Simulation summary

Task: estimate the r²SCAN result for the Al1 Ge1 Sc1(100) surface in C2/m, No. 12 (thickness t = 4.1 Å).
Answer: electronic density of states near the Fermi level (within about 0.2 eV) 0.454 states/eV per atom

Task: estimate the HSE result for the (001) surface of Ni3Ge4 in C2/m (14.0 Å film).
Answer: electronic density of states near the Fermi level (within about 0.2 eV) 0.387 states/eV per atom

Task: estimate the r²SCAN result for Nb5 V1 in C2/m, No. 12.
Answer: electronic density of states near the Fermi level (within about 0.2 eV) 1.491 states/eV per atom

Q: What does rMS-RPBEl give for the Ge1 Pd1 Ti1(11$\bar{2}$0) surface in P$\bar{6}$m2, No. 187 (thickness t = 10.6 Å)?
A: The electronic density of states near the Fermi level (within about 0.2 eV) is 0.640 states/eV per atom.

Q: What does r²SCAN give for the Nb1 Ru3(0001) surface in P6$_3$/mmc, No. 194 (thickness t = 6.5 Å)?
A: The electronic density of states near the Fermi level (within about 0.2 eV) is 1.092 states/eV per atom.

Q: What does r2SCAN+rVV10 give for the (001) surface of La2NiAu2 in C2/m (10.5 Å film)?
A: The electronic density of states near the Fermi level (within about 0.2 eV) is 0.829 states/eV per atom.

Task: estimate the HSE result for the Pt1 Ru6 Ta5(010) surface in Immm, No. 71 (thickness t = 10.2 Å).
Answer: electronic density of states near the Fermi level (within about 0.2 eV) 0.335 states/eV per atom

Task: estimate the r2SCAN+rVV10 result for an isolated sheet of Se3 Te1 W2 in Pm, No. 6 (2-layer slab).
Answer: electronic density of states near the Fermi level (within about 0.2 eV) 0.120 states/eV per atom

Q: What does AM05 give for the Fe4 Mn1(010) surface in Fmmm, No. 69 (thickness t = 3.9 Å) (remark: doubtful)?
A: The electronic density of states near the Fermi level (within about 0.2 eV) is 1.063 states/eV per atom, the spin polarisation of the electronic states near the Fermi level is -21.62 % and the maximum spin magnetic moment on a single atom is 2.502 μ_B.

Task: estimate the BEEF-vdW result for Fe1 Ir1 Rh1 Sc1 in F$\bar{4}$3m, No. 216.
Answer: electronic density of states near the Fermi level (within about 0.2 eV) 0.687 states/eV per atom, ⟨v$_F$⟩ 2.654 10⁵ m/s, spin polarisation of the electronic states near the Fermi level -61.13 % and maximum spin magnetic moment on a single atom 3.188 μ_B

Task: estimate the GGA-PBEsol result for the Ca6 Ir1 Sr2(111) surface in Fm$\bar{3}$m, No. 225 (thickness t = 19.5 Å) (remark: doubtful).
Answer: electronic density of states near the Fermi level (within about 0.2 eV) 0.785 states/eV per atom

Q: What does HSE give for the Ag1 Ga2 Rh2(100) surface in P4/mbm, No. 127 (thickness t = 10.6 Å)?
A: The electronic density of states near the Fermi level (within about 0.2 eV) is 0.332 states/eV per atom.

Q: What does r²SCAN give for a (0001) film of Mn2Bi3 (about 9 Å thick, with Re for the outermost Mn) (remark: doubtful)?
A: The electronic density of states near the Fermi level (within about 0.2 eV) is 0.722 states/eV per atom, the spin polarisation of the electronic states near the Fermi level is -1.06 % and the maximum spin magnetic moment on a single atom is 3.577 μ_B.

Q: What does GGA-PBEsol give for the C1 N4 Sc5(100) surface in I4/m, No. 87 (thickness t = 10.7 Å)?
A: The electronic density of states near the Fermi level (within about 0.2 eV) is 0.318 states/eV per atom.

Task: estimate the HSE result for the (100) surface of Ti5PtZn2 in I4/mmm (5.7 Å film).
Answer: electronic density of states near the Fermi level (within about 0.2 eV) 0.961 states/eV per atom

Q: What does HSE give for the Sn1 Ti1 V1(001) surface in I4/mmm, No. 139 (thickness t = 7.1 Å)?
A: The electronic density of states near the Fermi level (within about 0.2 eV) is 0.502 states/eV per atom.

Task: estimate the GGA-PBEsol result for a film with its surfaces parallel to the (110) planes of Al4 Mn1 (parent-cubic {210} orientation, with a thickness of about 9 Å).
Answer: electronic density of states near the Fermi level (within about 0.2 eV) 0.544 states/eV per atom, spin polarisation of the electronic states near the Fermi level 4.36 % and maximum spin magnetic moment on a single atom 1.926 μ_B

Q: What does HSE give for the (100) surface of Zr4IrGa in I422 (16.5 Å film)?
A: The electronic density of states near the Fermi level (within about 0.2 eV) is 0.710 states/eV per atom.

Task: estimate the r²SCAN result for the (010) surface of In3AsSb2 in C2/m (8.9 Å film).
Answer: electronic density of states near the Fermi level (within about 0.2 eV) 0.429 states/eV per atom

Q: What does r2SCAN-L give for the rock-salt gallium(II) telluride(001) surface in Fm$\bar{3}$m, No. 225 (thickness t = 17.4 Å)?
A: The electronic density of states near the Fermi level (within about 0.2 eV) is 0.390 states/eV per atom.

Task: estimate the AM05 result for the Au1 Bi1 In1 Ni3(11$\bar{2}$0) surface in P3m1, No. 156 (thickness t = 6.6 Å).
Answer: electronic density of states near the Fermi level (within about 0.2 eV) 0.742 states/eV per atom

Task: estimate the GAM result for Ag1 In1 Sn1 in F$\bar{4}$3m, No. 216.
Answer: electronic density of states near the Fermi level (within about 0.2 eV) 0.399 states/eV per atom and ⟨v$_F$⟩ 11.84 10⁵ m/s

Task: estimate the r2SCAN+D3(BJ) result for an isolated sheet of S1 Se7 Sn3 V1 in Cm, No. 8 (2-layer slab).
Answer: electronic density of states near the Fermi level (within about 0.2 eV) 0.191 states/eV per atom, spin polarisation of the electronic states near the Fermi level 49.65 % and maximum spin magnetic moment on a single atom 1.248 μ_B

Q: What does GGA-PBEsol give for the Ag1 Cu4 Ni1(10$\bar{1}$0) surface in P$\bar{3}$m1, No. 164 (thickness t = 6.7 Å) (remark: doubtful)?
A: The electronic density of states near the Fermi level (within about 0.2 eV) is 0.574 states/eV per atom.

Q: What does GGA-PBEsol give for the Al2 Ba1 Zn1(11$\bar{2}$0) surface in R$\bar{3}$m, No. 166 (thickness t = 4.3 Å)?
A: The electronic density of states near the Fermi level (within about 0.2 eV) is 0.749 states/eV per atom.

Task: estimate the HSE12 result for the Ge2 Sc1 Y1(010) surface in Pmc2$_1$, No. 26 (thickness t = 11.1 Å).
Answer: electronic density of states near the Fermi level (within about 0.2 eV) 0.416 states/eV per atom

Q: What does SG4 give for Co1 Mo1 Ta2 in P4/mmm, No. 123?
A: The electronic density of states near the Fermi level (within about 0.2 eV) is 0.823 states/eV per atom and the ⟨v$_F$⟩ is 3.343 10⁵ m/s.

Q: What does GGA-PBEsol give for Ag5 Zr1 in P4/mmm, No. 123?
A: The electronic density of states near the Fermi level (within about 0.2 eV) is 0.458 states/eV per atom.

Q: What does HSE give for the Au4 Cu3(100) surface in I4/mmm, No. 139 (thickness t = 4.4 Å) (remark: doubtful)?
A: The electronic density of states near the Fermi level (within about 0.2 eV) is 0.260 states/eV per atom.

Q: What does r²SCAN give for the Au1 Sb1 Sn3(001) surface in P2$_1$/c, No. 14 (thickness t = 11.9 Å) (remark: doubtful)?
A: The electronic density of states near the Fermi level (within about 0.2 eV) is 0.478 states/eV per atom.

Q: What does HSE give for Cu1 In1 Pd2 in I4/mmm, No. 139?
A: The electronic density of states near the Fermi level (within about 0.2 eV) is 0.199 states/eV per atom and the ⟨v$_F$⟩ is 12.66 10⁵ m/s.

Task: estimate the GGA-PBEsol result for the (010) surface of W7Ag in Cmmm (6.6 Å film).
Answer: electronic density of states near the Fermi level (within about 0.2 eV) 0.840 states/eV per atom